Computed values

the gas-phase reaction MoO2F2 + HI → MoO2FI + HF was studied in PW6B95-D3(BJ)//ωB97X-D3(BJ) (remark: the same calculation in ωB97M-V missed its lab check on activation energies), where its enthalpy of the singlet transition state relative to the separated reactants at 298 K equals 46.5 kJ mol⁻¹. the gas-phase reaction Cu(dmap)2 → CuH(dmap) + CH3N(CH3)CH2C(CH3)O (dmap: 1-dimethylamino-2-propoxide) was studied in r²SCAN+rVV10//PBE0-D3(BJ) (remark: the same calculation in ωB97M-V missed its lab check on main-group barriers; the saddle lies below the separated products), where its enthalpy of activation at 298 K for a single step equals 133.4 kJ mol⁻¹. the gas-phase reaction MoCpEt(CO)3 → MoCpH(CO)3 + C2H4 was studied in CCSD(T)//PBE0-D3(BJ) (remark: not checked against measurements), where its ΔH‡ (298 K), one step equals 201.9 kJ mol⁻¹. Within PBE0-D3(BJ)//ωB97X-D3(BJ), the gas-phase reaction SiH2Cl2 + (CH3)3CNH2 → SiH2ClNHC(CH3)3 + HCl (remark: the same calculation in ωB97M-V missed its lab check on activation energies; the saddle lies below the separated products) is found to have an enthalpy of the singlet transition state relative to the separated reactants at 298 K of 3.5 kJ mol⁻¹.